Relaxed structures from a DFT study of these cases:
- an O vacancy with added S near the interface of amorphous HfO2 on amorphous In2O3
- an O vacancy near the interface of amorphous HfO2 on amorphous In2O3

They can include metastable forms and reference structures, such as a clean host or a free molecule. Learned potentials proposed many of the starting structures, and made any amorphous part.

A periodic cell (Hf40In52O157S, charge +4), relaxed in r2SCAN:
250
Lattice="11 0 0 0 11 0 0 0 26.2338" pbc="T T T"
Hf 7.543 8.17 0.015
O 0.025 9.604 0.09
O 1.508 1.082 0.222
Hf 5.419 5.519 0.234
O 9.471 7.174 0.19
O 5.798 9.545 0.297
In 9.513 0.046 0.494
O 3.715 6.486 0.495
O 10.804 4.61 0.591
O 7.564 0.897 0.706
In 1.68 5.721 0.833
O 2.622 3.739 0.954
O 2.867 9.875 1.056
In 0.69 2.827 1.215
In 5.62 0.399 1.424
In 4.179 8.298 1.411
O 6.327 7.274 1.485
O 8.594 9.32 1.532
O 3.775 1.381 1.639
O 9.909 1.778 1.736
In 10.744 8.441 1.917
In 7.947 2.84 2.012
O 5.486 4.691 2.025
O 1.609 7.501 2.114
In 2.167 0.227 2.486
O 6.094 2.092 2.652
In 4.181 3.16 2.684
O 1.053 4.995 2.899
O 8.155 4.717 3.069
O 0.223 10.286 3.07
O 1.312 2.048 3.159
In 7.443 9.271 3.233
O 5.571 10.229 3.24
In 6.304 6.064 3.37
O 4.286 7.513 3.41
In 10.095 5.392 3.477
O 10 7.502 3.645
In 10.3 1.44 3.85
In 2.35 6.552 3.828
O 8.285 2.014 4.017
O 3.495 4.58 4.152
O 7.138 7.644 4.365
O 2.684 10.642 4.499
In 6.33 1.006 4.565
O 4.331 2.061 4.635
In 1.576 3.666 4.572
O 10.427 3.507 4.68
In 4.249 9.117 4.838
O 7.901 10.469 4.872
In 0.803 9.678 5.056
In 8.173 3.757 5.244
O 6.343 5.116 5.343
O 2.25 8.146 5.288
In 8.906 7.607 5.52
O 1.34 5.649 5.569
O 9.227 5.578 5.595
O 10.716 0.548 5.68
In 4.768 3.778 5.794
In 3.22 0.949 6.134
O 5.103 10.749 6.137
O 6.719 2.482 6.166
O 1.841 2.638 6.384
O 10.333 8.929 6.424
O 4.61 7.97 6.627
In 8.988 10.616 6.612
In 10.793 4.944 6.833
In 2.647 6.791 6.967
In 6.004 6.39 7.125
O 7.577 7.932 7.1
O 4.159 5.253 7.232
In 0.34 1.681 7.522
O 4.232 2.398 7.461
O 9.828 3.219 7.597
O 1.887 10.976 7.601
In 5.71 9.439 7.82
In 6.068 1.503 7.892
O 7.42 10.845 8.047
O 1.515 5.066 8.149
O 10.125 0.172 8.367
O 9.837 6.06 8.446
In 2.964 3.686 8.504
O 1.576 7.762 8.454
In 0.421 9.451 8.526
O 7.226 5.218 8.605
O 4.724 0.013 9.011
In 8.209 7.297 9.024
O 5.967 7.761 9.055
O 1.524 2.224 9.371
In 9.003 4.017 9.386
In 2.71 0.426 9.596
In 0.613 6.239 9.572
O 9.626 8.85 9.607
O 6.562 2.368 9.703
In 8.667 10.932 9.94
O 4.06 4.232 10.144
In 6.079 4.42 10.165
O 1.402 10.029 10.407
O 9.41 1.978 10.589
O 10.638 4.624 10.572
In 5.574 0.864 10.887
O 6.729 10.076 10.861
In 0.416 2.751 11.148
In 5.702 8.044 11.086
O 7.927 7.384 11.153
O 3.606 7.452 11.237
O 7.899 4.349 11.324
O 3.597 1.194 11.381
O 0.574 7.162 11.424
O 5.737 5.921 11.695
In 9.752 8.293 11.715
In 2.056 8.665 11.821
In 3.682 5.428 11.856
O 9.158 10.323 11.948
O 1.877 4.401 11.974
In 8.351 2.62 12.404
O 6.773 1.264 12.515
In 0.11 5.44 12.695
In 7.621 5.97 12.72
O 0.919 1.464 12.834
In 3.003 2.313 13.046
O 10.257 3.59 13.055
O 5.93 8.691 13.118
In 7.286 10.314 13.091
O 4.395 3.856 13.291
O 9.516 6.815 13.337
O 0.296 8.987 13.34
In 10.451 10.886 13.444
O 3.223 9.175 13.471
O 9.226 1.484 14.051
O 7.268 3.466 14.246
O 1.707 3.607 14.404
O 3.822 6.33 14.422
O 8.84 9.367 14.541
O 3.631 1.022 14.633
O 6.606 6.039 14.56
Hf 4.679 8.212 14.57
Hf 0.073 2.539 14.658
O 0.679 6.182 14.736
In 2.259 10.367 14.829
Hf 5.51 4.233 14.879
Hf 10.486 7.913 15.044
O 6.874 0.284 15.121
Hf 2.387 5.247 15.243
O 0.514 0.454 15.272
Hf 7.929 2.113 15.643
O 1.366 8.564 15.733
O 9.671 3.505 15.778
O 6.356 8.472 15.758
O 3.946 9.654 16.006
Hf 4.942 0.557 16.142
O 3.632 3.825 16.108
O 9.114 6.417 16.219
O 5.896 2.527 16.272
Hf 8.068 9.948 16.383
Hf 7.115 6.785 16.47
O 9.146 0.72 16.594
O 5.75 5.256 16.734
O 0.914 2.449 16.759
O 10.004 9.12 16.797
O 3.731 7.203 17.203
Hf 9.305 4.69 17.315
Hf 0.042 0.765 17.423
O 2.057 5.356 17.395
O 6.271 10.707 17.477
O 3.583 1.006 17.616
O 7.993 3.15 17.565
Hf 2.112 8.533 17.566
Hf 2.713 2.894 17.686
O 7.775 8.318 17.807
O 1.434 10.374 17.959
Hf 6.227 3.904 18.088
S 3.366 6.03 18.184
O 0.556 7.443 18.225
O 7.595 5.573 18.334
O 4.512 3.059 18.712
O 10.689 4.529 18.707
Hf 9.823 8.604 18.82
O 8.562 10.344 18.773
O 10.088 1.586 19.044
Hf 6.632 9.646 19.077
O 1.578 1.655 19.159
Hf 2.892 0.06 19.475
O 2.23 4.031 19.548
Hf 1.05 5.846 19.496
O 5.761 7.883 19.484
O 2.972 8.935 19.468
O 9 7.186 19.938
O 4.918 10.49 19.967
Hf 0.219 2.935 20.138
O 6.021 4.476 20.17
Hf 7.041 6.442 20.282
O 10.515 9.845 20.275
Hf 8.97 0.536 20.44
O 7.151 1.667 20.572
Hf 4.149 3.454 20.647
O 0.485 7.335 20.747
O 3.67 1.464 20.988
O 7.279 10.166 21.031
Hf 4.333 8.456 21.085
O 0.216 4.873 21.174
O 9.523 2.487 21.31
O 8.341 5.141 21.332
O 1.961 10.642 21.332
Hf 5.703 0.59 21.622
O 5.444 6.874 21.703
Hf 7.411 3.417 21.776
Hf 0.862 9.001 21.801
O 3.205 4.622 21.932
Hf 9.801 6.527 21.899
O 1.011 2.514 21.985
O 7.778 7.633 22.021
O 5.39 2.663 22.197
O 2.737 7.884 22.152
O 9.308 0.125 22.397
O 4.775 9.868 22.462
O 10.017 8.523 22.671
Hf 2.299 1.111 22.787
Hf 8.125 9.53 22.971
Hf 1.233 4.458 23.067
O 6.377 4.69 23.109
Hf 10.097 1.841 23.348
O 0.485 6.397 23.281
O 6.696 0.218 23.49
O 8.093 2.699 23.463
Hf 6.662 6.63 23.472
Hf 4.377 4.37 23.658
O 0.709 0.629 23.844
O 2.89 2.805 23.847
O 8.993 6.344 23.866
O 1.193 8.998 23.892
O 10.662 3.708 24.057
O 4.715 6.335 24.243
Hf 2.655 7.265 24.192
O 6.552 8.597 24.236
O 3.287 0.241 24.34
O 2.53 5.216 24.412
Hf 5.104 10.147 24.599
Hf 10.494 7.898 24.743
O 8.844 9.269 24.895
O 9.21 1.186 25.029
Hf 7.264 1.889 25.146
O 3.57 8.84 25.053
O 5.348 1.066 25.539
O 4.985 3.771 25.497
In 9.267 4.963 25.489
O 7.061 6.276 25.512
Hf 1.835 10.234 25.509
O 1.21 7.227 25.654
In 3.41 2.182 25.876
O 7.825 3.575 26.199

A periodic cell (Hf40In52O157S, charge +3, net moment 1 μB), relaxed in r2SCAN:
250
Lattice="11 0 0 0 11 0 0 0 26.2338" pbc="T T T"
O 5.926 9.464 0.111
Hf 5.427 5.573 0.245
O 9.573 7.2 0.291
Hf 7.697 8.11 0.286
O 10.944 4.574 0.4
O 1.04 0.837 0.524
O 3.754 6.552 0.561
In 9.831 0.22 0.706
O 7.729 0.807 0.75
In 1.729 5.712 0.753
O 2.675 3.691 0.96
O 2.791 9.725 1.1
In 0.722 2.889 1.348
In 5.712 0.349 1.357
In 4.316 8.356 1.531
O 3.771 1.307 1.556
O 6.326 7.271 1.611
O 8.646 9.333 1.687
O 9.846 2.016 1.917
In 10.692 8.354 1.903
O 5.542 4.617 2.01
In 7.881 2.956 2.057
O 1.507 7.366 2.117
In 2.103 0.185 2.443
O 6.108 1.981 2.646
In 4.195 3.092 2.655
O 0.982 4.832 2.843
O 8.191 4.873 2.881
O 5.422 9.986 2.993
O 0.153 10.227 2.98
O 1.31 1.99 3.24
In 7.367 9.255 3.301
In 6.354 5.978 3.418
In 10.078 5.362 3.547
O 4.246 7.426 3.482
In 2.324 6.492 3.798
O 10.062 7.482 3.756
In 10.226 1.565 3.954
O 3.501 4.524 4.116
O 8.205 2.208 4.169
O 7.114 7.612 4.421
O 2.598 10.604 4.477
In 6.31 1.078 4.631
O 4.325 2.029 4.632
In 1.605 3.625 4.578
O 10.463 3.54 4.816
In 4.147 9.066 4.849
O 7.796 10.552 4.854
In 0.693 9.611 4.97
O 2.17 8.115 5.265
O 6.356 5.04 5.393
O 1.341 5.614 5.522
O 9.178 5.547 5.635
In 8.876 7.564 5.563
O 10.612 0.497 5.663
In 8.187 3.69 5.655
In 4.728 3.743 5.821
In 3.153 0.89 6.116
O 5.034 10.681 6.083
O 6.623 2.434 6.317
O 1.774 2.567 6.375
O 10.265 8.928 6.429
In 8.888 10.577 6.633
O 4.54 7.933 6.652
In 10.799 4.899 6.8
In 2.611 6.767 6.94
O 7.524 7.922 7.118
O 4.107 5.219 7.206
In 5.944 6.359 7.157
In 0.27 1.623 7.502
O 4.133 2.343 7.467
O 9.655 3.192 7.494
O 1.815 10.926 7.585
In 5.637 9.383 7.853
In 5.942 1.437 7.998
O 1.478 5.011 8.092
O 7.333 10.795 8.065
O 10.038 0.152 8.361
O 9.793 6.022 8.422
O 1.502 7.72 8.397
In 0.361 9.423 8.496
In 2.909 3.637 8.551
O 7.182 5.152 8.562
In 8.152 7.256 9.033
O 4.644 10.944 9.013
O 5.922 7.704 9.087
O 1.443 2.168 9.328
In 8.985 4.004 9.367
In 0.587 6.188 9.526
In 2.639 0.374 9.589
O 9.567 8.84 9.589
O 6.44 2.308 9.787
In 8.574 10.88 9.981
O 4.028 4.341 10.088
In 6.045 4.386 10.173
O 1.348 9.957 10.376
O 10.68 4.522 10.476
O 9.355 1.891 10.569
O 6.623 10.033 10.873
In 5.471 0.814 10.988
In 0.365 2.648 11.142
O 7.917 7.34 11.145
O 7.909 4.296 11.244
O 3.584 7.415 11.235
In 5.677 8.011 11.16
O 3.491 1.177 11.361
O 0.567 7.058 11.378
O 5.769 5.886 11.69
In 9.739 8.252 11.662
In 2.005 8.593 11.809
O 1.944 4.203 11.889
In 3.706 5.406 11.932
O 9.017 10.257 12.021
In 8.312 2.576 12.378
O 6.746 1.205 12.548
In 0.23 5.326 12.669
In 7.659 5.867 12.695
O 0.919 1.413 12.845
In 2.944 2.442 13.011
O 10.257 3.536 12.96
O 4.575 3.702 13.113
O 0.185 8.978 13.15
O 5.837 8.664 13.218
In 7.183 10.26 13.188
O 9.533 6.727 13.262
In 10.394 10.881 13.441
O 3.1 9.073 13.519
O 9.214 1.504 14.038
O 7.271 3.574 14.134
O 3.999 6.085 14.146
O 1.633 3.764 14.414
O 0.837 6.347 14.457
O 3.654 1.096 14.552
O 6.754 6.087 14.559
Hf 0.115 2.563 14.676
Hf 4.497 8.088 14.698
In 2.248 10.524 14.666
Hf 5.438 4.364 14.772
O 8.84 9.28 14.763
Hf 10.426 7.797 14.865
O 6.913 0.345 15.161
O 0.478 0.465 15.225
Hf 2.406 5.474 15.431
Hf 7.924 2.255 15.563
O 1.039 8.8 15.61
O 9.698 3.629 15.672
O 6.062 8.408 15.933
O 3.646 3.933 15.986
Hf 4.912 0.676 16.126
O 3.729 9.789 16.06
O 5.899 2.641 16.203
O 9.274 6.548 16.203
O 3.25 7.192 16.273
Hf 7.161 6.876 16.408
Hf 8.15 10.175 16.506
O 9.136 0.951 16.628
O 0.914 2.369 16.711
O 5.717 5.425 16.695
O 10.155 9.723 17.136
Hf 2.142 8.575 17.184
Hf 9.398 4.749 17.262
O 1.622 5.098 17.282
Hf 0.064 0.643 17.416
O 8.016 3.281 17.457
O 6.202 10.746 17.461
O 3.706 1.2 17.624
Hf 2.569 3.224 17.616
O 7.902 8.431 17.754
Hf 6.236 4.038 17.974
O 0.581 7.549 18.142
O 1.652 10.374 18.092
O 7.654 5.674 18.237
O 4.426 3.435 18.581
O 10.575 4.432 18.802
Hf 9.897 8.655 18.831
O 8.427 10.469 18.863
O 10.23 1.5 19.101
O 1.684 1.823 19.116
O 3.394 8.295 19.084
Hf 6.581 9.702 19.072
S 3.46 6.716 19.238
Hf 1.025 5.863 19.327
Hf 2.971 0.319 19.37
O 2.231 4.152 19.601
O 6.024 7.922 19.718
O 9.209 7.071 19.897
O 6.193 4.446 20.106
O 4.848 10.414 20.074
Hf 0.296 2.958 20.175
Hf 7.236 6.355 20.246
O 10.47 9.84 20.331
Hf 9.007 0.602 20.437
O 7.238 1.737 20.607
Hf 4.214 3.635 20.557
O 0.67 7.391 20.748
O 3.808 1.666 20.834
O 7.138 10.185 21.081
O 0.303 4.897 21.196
O 2.015 10.672 21.16
O 9.633 2.475 21.358
O 8.494 5.103 21.353
Hf 4.851 8.415 21.511
Hf 5.702 0.74 21.614
O 5.624 6.599 21.728
Hf 0.929 9.068 21.781
Hf 7.544 3.435 21.852
Hf 9.963 6.51 21.881
O 1.181 2.448 21.975
O 3.303 4.702 21.959
O 7.938 7.574 21.991
O 5.48 2.813 22.207
O 3.035 8.016 22.169
O 9.338 0.101 22.383
O 10.094 8.528 22.719
O 4.279 10.733 22.667
Hf 2.536 1.02 22.804
Hf 8.12 9.53 22.827
Hf 1.395 4.423 23.021
O 5.942 8.736 23.243
Hf 10.274 1.735 23.324
O 6.608 4.728 23.256
O 0.625 6.382 23.289
O 6.775 0.227 23.501
O 8.277 2.679 23.523
Hf 6.821 6.683 23.538
Hf 4.546 4.4 23.618
O 0.87 0.505 23.757
O 3.064 2.784 23.778
O 1.275 8.938 23.846
O 9.139 6.223 23.892
O 10.832 3.596 24.008
Hf 2.733 7.259 24.156
O 4.817 6.359 24.265
O 2.63 5.199 24.432
Hf 5.041 10.27 24.577
Hf 10.524 7.804 24.732
O 8.298 8.763 24.685
O 3.197 0.4 24.814
O 9.405 1.015 25.027
O 3.579 8.893 24.995
Hf 7.477 1.705 25.14
In 9.393 4.662 25.296
O 5 3.849 25.512
O 5.501 1.113 25.556
O 7.059 6.391 25.571
O 1.288 7.281 25.638
Hf 1.791 10.101 25.555
In 3.555 2.26 25.849
O 10.844 9.498 26.132
O 7.91 3.464 26.162

A periodic cell (Hf40In52O157S, charge +3, net moment 1 μB), relaxed in r2SCAN:
250
Lattice="11 0 0 0 11 0 0 0 26.2338" pbc="T T T"
Hf 5.428 5.565 0.237
O 5.887 9.469 0.157
O 9.569 7.201 0.299
Hf 7.699 8.104 0.297
O 10.933 4.563 0.397
O 1.038 0.835 0.521
O 3.737 6.531 0.523
In 9.826 0.215 0.703
O 7.727 0.799 0.744
In 1.714 5.699 0.759
O 2.671 3.686 0.957
O 2.779 9.735 1.102
In 0.718 2.882 1.348
In 5.711 0.361 1.371
In 4.28 8.335 1.464
O 3.767 1.307 1.558
O 6.315 7.276 1.605
O 8.654 9.336 1.688
O 9.848 2.005 1.914
In 10.699 8.358 1.908
O 5.525 4.645 2.012
In 7.892 2.957 2.053
O 1.513 7.366 2.11
In 2.103 0.192 2.451
O 6.103 2.027 2.623
In 4.191 3.105 2.651
O 0.982 4.834 2.835
O 8.201 4.879 2.866
O 0.157 10.229 2.99
O 5.513 10.148 3.134
O 1.308 1.995 3.242
In 7.406 9.275 3.324
In 6.38 5.984 3.406
O 4.237 7.497 3.439
In 10.084 5.366 3.55
In 2.335 6.508 3.797
O 10.062 7.486 3.757
In 10.224 1.554 3.956
O 8.203 2.195 4.148
O 3.499 4.545 4.113
O 7.123 7.618 4.416
O 2.604 10.613 4.482
In 6.291 1.042 4.592
O 4.313 2.037 4.62
In 1.606 3.633 4.576
O 10.46 3.536 4.811
In 4.163 9.091 4.847
O 7.839 10.559 4.881
In 0.704 9.617 4.983
O 2.183 8.121 5.267
O 6.361 5.042 5.381
O 1.33 5.624 5.511
In 8.187 3.677 5.637
O 9.174 5.543 5.629
In 8.885 7.564 5.571
O 10.63 0.5 5.671
In 4.739 3.741 5.81
In 3.154 0.902 6.119
O 5.033 10.696 6.113
O 6.62 2.42 6.287
O 1.775 2.582 6.378
O 10.279 8.924 6.439
O 4.551 7.936 6.64
In 8.904 10.577 6.652
In 10.796 4.897 6.796
In 2.614 6.769 6.936
In 5.949 6.36 7.148
O 7.528 7.919 7.119
O 4.111 5.222 7.194
In 0.276 1.627 7.505
O 4.14 2.35 7.462
O 9.655 3.188 7.492
O 1.82 10.931 7.588
In 5.635 9.384 7.86
In 5.948 1.43 7.977
O 1.48 5.016 8.083
O 7.34 10.79 8.08
O 10.05 0.155 8.373
O 9.795 6.023 8.418
O 1.513 7.721 8.402
In 2.912 3.642 8.541
In 0.368 9.422 8.502
O 7.183 5.154 8.559
In 8.152 7.255 9.033
O 4.647 10.949 9.018
O 5.921 7.703 9.086
O 1.448 2.172 9.328
In 8.985 4.001 9.364
In 0.589 6.188 9.522
In 2.642 0.377 9.592
O 9.569 8.839 9.59
O 6.444 2.31 9.767
In 8.576 10.88 9.985
O 4.027 4.343 10.082
In 6.044 4.385 10.165
O 1.351 9.959 10.381
O 10.681 4.521 10.472
O 9.357 1.891 10.571
O 6.618 10.03 10.883
In 5.475 0.821 10.976
In 0.367 2.648 11.141
O 7.916 7.339 11.145
O 7.908 4.295 11.241
O 3.584 7.412 11.237
In 5.675 8.009 11.16
O 3.495 1.18 11.363
O 0.567 7.057 11.375
O 5.768 5.884 11.687
In 9.739 8.25 11.661
In 2.006 8.591 11.81
O 1.944 4.201 11.89
In 3.707 5.403 11.93
O 9.015 10.255 12.023
In 8.314 2.577 12.378
O 6.745 1.211 12.541
In 0.23 5.325 12.665
In 7.657 5.866 12.693
O 0.919 1.411 12.846
In 2.945 2.439 13.011
O 10.258 3.536 12.959
O 4.575 3.701 13.114
O 0.184 8.975 13.15
O 5.837 8.659 13.222
In 7.174 10.263 13.18
O 9.532 6.724 13.261
In 10.391 10.878 13.442
O 3.099 9.069 13.522
O 9.214 1.503 14.038
O 7.271 3.572 14.135
O 4 6.083 14.147
O 1.635 3.76 14.415
O 0.838 6.344 14.455
O 3.653 1.094 14.554
O 6.755 6.085 14.559
Hf 0.116 2.561 14.675
Hf 4.497 8.085 14.699
In 2.247 10.522 14.667
Hf 5.438 4.362 14.771
O 8.842 9.274 14.765
Hf 10.425 7.793 14.863
O 6.911 0.341 15.158
O 0.477 0.462 15.226
Hf 2.406 5.472 15.43
Hf 7.924 2.251 15.562
O 1.036 8.796 15.612
O 9.698 3.625 15.671
O 6.061 8.405 15.937
O 3.646 3.931 15.987
Hf 4.911 0.672 16.126
O 3.728 9.786 16.062
O 5.899 2.637 16.203
O 9.274 6.544 16.203
O 3.249 7.189 16.275
Hf 7.161 6.873 16.408
Hf 8.148 10.169 16.504
O 9.133 0.946 16.628
O 0.914 2.366 16.712
O 5.718 5.422 16.695
O 10.153 9.721 17.139
Hf 2.14 8.572 17.184
Hf 9.398 4.745 17.26
O 1.621 5.096 17.282
Hf 0.062 0.639 17.413
O 8.016 3.277 17.457
O 6.202 10.742 17.461
O 3.705 1.195 17.626
Hf 2.568 3.221 17.615
O 7.903 8.428 17.755
Hf 6.236 4.034 17.973
O 0.58 7.546 18.145
O 1.649 10.371 18.092
O 7.654 5.67 18.238
O 4.426 3.431 18.58
O 10.574 4.428 18.801
Hf 9.896 8.653 18.833
O 8.425 10.464 18.867
O 10.23 1.495 19.101
O 1.685 1.819 19.118
O 3.393 8.294 19.087
Hf 6.58 9.698 19.073
S 3.458 6.715 19.241
Hf 1.024 5.86 19.326
Hf 2.97 0.314 19.368
O 2.23 4.149 19.6
O 6.024 7.918 19.72
O 9.208 7.068 19.899
O 6.194 4.441 20.105
O 4.848 10.412 20.076
Hf 0.296 2.954 20.172
Hf 7.237 6.351 20.245
O 10.468 9.836 20.337
Hf 9.008 0.598 20.438
O 7.237 1.731 20.609
Hf 4.215 3.629 20.554
O 3.806 1.661 20.837
O 0.669 7.389 20.75
O 7.134 10.179 21.086
O 0.301 4.894 21.194
O 2.016 10.665 21.162
O 9.632 2.472 21.357
O 8.493 5.101 21.356
Hf 4.85 8.409 21.515
Hf 5.701 0.735 21.614
O 5.626 6.594 21.729
Hf 0.928 9.064 21.787
Hf 7.544 3.431 21.851
Hf 9.963 6.509 21.882
O 1.179 2.442 21.974
O 3.304 4.696 21.954
O 7.938 7.573 21.994
O 5.481 2.809 22.206
O 3.036 8.011 22.179
O 9.336 0.099 22.385
O 10.093 8.527 22.729
O 4.278 10.729 22.672
Hf 2.537 1.018 22.801
Hf 8.118 9.527 22.831
Hf 1.395 4.421 23.015
O 5.936 8.731 23.25
Hf 10.274 1.732 23.323
O 6.61 4.724 23.258
O 0.622 6.377 23.288
O 6.773 0.222 23.506
O 8.278 2.677 23.523
Hf 6.823 6.68 23.539
Hf 4.546 4.396 23.613
O 0.871 0.5 23.759
O 3.067 2.778 23.776
O 9.138 6.222 23.896
O 1.278 8.932 23.854
O 10.833 3.592 24.004
Hf 2.734 7.252 24.168
O 4.82 6.354 24.262
O 2.632 5.193 24.423
Hf 5.037 10.271 24.582
Hf 10.523 7.797 24.737
O 8.279 8.766 24.694
O 3.198 0.398 24.811
O 9.405 1.014 25.026
O 3.578 8.887 25.014
Hf 7.475 1.702 25.139
In 9.39 4.65 25.286
O 5.002 3.842 25.509
O 5.5 1.11 25.556
O 7.061 6.389 25.572
O 1.277 7.262 25.639
Hf 1.782 10.111 25.551
In 3.555 2.257 25.849
O 10.842 9.493 26.131
O 7.904 3.462 26.159

A periodic cell (Hf40In52O157S, charge +4, net moment 2 μB), relaxed in r2SCAN:
250
Lattice="11 0 0 0 11 0 0 0 26.2338" pbc="T T T"
Hf 5.416 5.574 0.219
O 5.878 9.493 0.161
O 9.556 7.218 0.311
Hf 7.691 8.119 0.293
O 10.908 4.57 0.396
O 1.033 0.84 0.515
O 3.716 6.541 0.482
In 9.815 0.223 0.697
O 7.708 0.844 0.758
In 1.693 5.699 0.756
O 2.654 3.697 0.952
O 2.76 9.739 1.109
In 0.707 2.89 1.347
In 5.688 0.38 1.373
In 4.26 8.339 1.422
O 3.743 1.316 1.548
O 6.296 7.288 1.582
O 8.65 9.374 1.668
O 9.858 2.006 1.901
In 10.697 8.375 1.902
In 7.883 2.911 2.029
O 5.478 4.683 2.005
O 1.501 7.361 2.112
In 2.095 0.201 2.456
O 6.058 2.063 2.618
In 4.161 3.122 2.647
O 0.947 4.824 2.83
O 0.15 10.236 3.003
O 8.12 4.756 3.115
O 1.299 2.001 3.25
O 5.53 10.187 3.156
In 7.431 9.307 3.322
In 6.218 6.069 3.412
O 4.244 7.488 3.416
In 10.075 5.394 3.561
O 10.009 7.496 3.727
In 2.318 6.5 3.794
In 10.228 1.53 3.954
O 8.192 2.068 4.079
O 3.459 4.565 4.115
O 7.104 7.646 4.396
O 2.61 10.605 4.48
In 6.261 1.022 4.576
O 4.274 2.05 4.612
In 1.566 3.636 4.587
O 10.397 3.531 4.812
In 4.17 9.091 4.838
O 7.814 10.523 4.934
In 0.712 9.622 4.995
O 2.184 8.109 5.249
In 8.055 3.791 5.286
O 6.253 5.121 5.359
O 1.26 5.626 5.5
In 8.852 7.587 5.566
O 10.659 0.503 5.684
O 9.142 5.565 5.665
In 4.696 3.752 5.809
In 3.151 0.911 6.113
O 5.036 10.717 6.104
O 6.611 2.496 6.199
O 1.783 2.595 6.389
O 10.278 8.918 6.436
O 4.54 7.946 6.631
In 8.931 10.602 6.657
In 10.738 4.843 6.803
In 2.582 6.756 6.919
O 7.509 7.931 7.13
O 4.081 5.221 7.23
In 5.919 6.372 7.168
In 0.299 1.629 7.541
O 4.151 2.363 7.467
O 9.773 3.15 7.634
O 1.835 10.931 7.585
In 5.66 9.405 7.828
In 5.994 1.478 7.911
O 1.463 5.016 8.066
O 7.357 10.831 8.074
O 10.072 0.14 8.394
O 1.509 7.723 8.394
In 2.904 3.651 8.537
O 9.761 5.978 8.489
In 0.369 9.419 8.501
O 7.138 5.19 8.584
In 8.124 7.248 9.04
O 4.682 10.975 8.988
O 5.897 7.739 9.089
O 1.49 2.153 9.38
In 9.012 4.011 9.397
In 0.589 6.191 9.503
In 2.675 0.349 9.573
O 9.562 8.83 9.59
O 6.447 2.349 9.725
In 8.59 10.861 9.984
O 3.949 4.296 10.178
In 6.007 4.388 10.158
O 1.365 9.952 10.374
O 10.789 4.476 10.517
O 9.342 1.859 10.607
In 5.515 0.827 10.902
O 6.641 10.035 10.879
In 0.334 2.533 11.159
O 7.921 4.302 11.241
O 7.899 7.353 11.154
In 5.668 8.028 11.152
O 3.581 7.405 11.254
O 3.537 1.106 11.362
O 0.555 7.052 11.359
O 5.77 5.886 11.669
In 9.729 8.258 11.653
In 2.002 8.59 11.81
In 3.744 5.428 12.004
O 1.953 4.207 12.132
O 9.006 10.249 12.053
In 8.3 2.576 12.388
O 6.712 1.236 12.531
In 0.114 5.344 12.617
In 7.631 5.879 12.688
O 0.951 1.363 12.861
In 3.064 2.31 13.007
O 10.278 3.502 12.958
O 4.604 3.684 13.124
O 0.195 8.935 13.146
O 5.845 8.659 13.221
In 7.142 10.291 13.16
O 9.51 6.721 13.253
O 3.102 9.045 13.531
In 10.357 10.801 13.525
O 9.248 1.501 14.041
O 7.298 3.566 14.144
O 4.024 6.081 14.152
O 1.744 3.703 14.268
O 0.827 6.261 14.44
O 3.697 1.029 14.566
Hf 0.129 2.513 14.641
O 6.758 6.075 14.566
Hf 4.517 8.089 14.71
In 2.254 10.487 14.684
Hf 5.464 4.342 14.788
O 8.93 9.28 14.808
Hf 10.444 7.75 14.861
O 6.959 0.334 15.156
O 0.494 0.438 15.241
Hf 2.427 5.49 15.43
Hf 7.95 2.243 15.571
O 1.039 8.752 15.619
O 9.745 3.615 15.658
O 6.078 8.399 15.944
O 3.625 3.916 15.959
O 3.741 9.763 16.079
Hf 4.941 0.658 16.154
O 5.912 2.629 16.203
O 9.283 6.53 16.187
O 3.26 7.174 16.27
Hf 7.175 6.869 16.42
Hf 8.207 10.183 16.531
O 9.18 0.965 16.632
O 0.974 2.389 16.624
O 5.724 5.409 16.7
Hf 9.424 4.738 17.242
Hf 2.149 8.557 17.2
O 10.212 9.775 17.204
O 1.634 5.096 17.269
Hf 0.122 0.674 17.446
O 8.038 3.281 17.441
O 6.24 10.74 17.458
O 3.735 1.201 17.638
Hf 2.582 3.225 17.619
O 7.946 8.427 17.748
Hf 6.263 4.036 17.986
O 1.693 10.359 18.086
O 7.672 5.67 18.236
O 0.588 7.535 18.15
O 4.436 3.462 18.568
O 10.589 4.425 18.788
Hf 9.925 8.663 18.86
O 8.431 10.462 18.877
O 1.639 1.792 19.042
O 10.207 1.515 19.096
O 3.4 8.264 19.09
Hf 6.589 9.691 19.076
Hf 1.026 5.858 19.339
S 3.466 6.687 19.252
Hf 2.984 0.311 19.376
O 2.223 4.12 19.596
O 6.031 7.911 19.706
O 9.214 7.073 19.907
O 6.21 4.443 20.106
O 4.847 10.409 20.063
Hf 0.292 2.953 20.17
Hf 7.249 6.356 20.247
Hf 9.001 0.607 20.441
O 10.48 9.856 20.355
Hf 4.223 3.639 20.55
O 7.235 1.739 20.604
O 0.669 7.401 20.747
O 3.796 1.675 20.813
O 7.128 10.184 21.083
O 0.303 4.9 21.184
O 2.023 10.669 21.155
O 9.629 2.48 21.362
O 8.499 5.106 21.363
Hf 4.849 8.407 21.515
Hf 5.701 0.74 21.611
O 5.629 6.598 21.723
Hf 0.937 9.069 21.8
Hf 7.546 3.439 21.851
O 3.304 4.704 21.941
Hf 9.964 6.518 21.887
O 1.183 2.442 21.957
O 7.938 7.582 21.993
O 5.475 2.814 22.197
O 3.039 8.016 22.188
O 9.322 0.109 22.388
O 10.093 8.536 22.733
O 4.274 10.742 22.664
Hf 2.531 1.025 22.798
Hf 8.115 9.533 22.832
Hf 1.397 4.426 23.009
O 5.932 8.74 23.248
Hf 10.266 1.732 23.326
O 6.606 4.728 23.253
O 0.621 6.38 23.282
O 6.766 0.238 23.498
O 8.28 2.703 23.535
Hf 6.822 6.685 23.537
Hf 4.542 4.401 23.605
O 0.864 0.5 23.749
O 3.058 2.787 23.766
O 9.135 6.231 23.897
O 1.279 8.935 23.863
O 10.842 3.59 23.998
Hf 2.734 7.258 24.184
O 4.82 6.359 24.255
O 2.633 5.197 24.414
Hf 5.03 10.284 24.578
Hf 10.517 7.804 24.743
O 8.272 8.777 24.694
O 3.191 0.407 24.804
O 9.384 1.015 25.023
O 3.578 8.898 25.028
Hf 7.459 1.718 25.136
In 9.385 4.639 25.261
O 5.489 1.12 25.549
O 4.996 3.845 25.499
O 7.057 6.4 25.567
O 1.263 7.258 25.64
Hf 1.774 10.127 25.553
In 3.542 2.268 25.843
O 10.837 9.501 26.127
O 7.891 3.484 26.165
